Simulation summary

DFT (r2SCAN) predicts that Li₃NbO₄ (#91) has a G of 59 GPa and a Young's modulus of 147 GPa.